Task: estimate the DFT-r2SCAN result for Au$_{5}$Cu$_{9}$ in C2/m.
Answer: net magnetization 0.00 μB/atom

Task: estimate the DFT-r2SCAN result for a neutral missing Ca atom (VCa) in AlCa$_{2}$Pd$_{3}$ in R-3m.
Answer: total magnetic moment difference (cell with one vacancy minus perfect cell) 0.00 Bohr magnetons

Q: What does DFT-r2SCAN give for interstitial He ($\mathrm{He_{i}}$) in C$_{2}$SeTh$_{2}$ in C2/c?
A: The binding energy of a single interstitial He atom is -1.42 eV, the ΔV on adding one He atom is 5.7 Å³ and the difference in total cell magnetic moment (with minus without one interstitial He atom) is 0.00 Bohr magnetons.

Task: estimate the DFT-r2SCAN result for Bi$_{4}$CsSe$_{7}$ in C2/m.
Answer: bulk elastic modulus 20 GPa